First-principles data

CdPdZr4 [P4/mmm] by r2SCAN meta-GGA -> net spin moment 0.0 μB per atom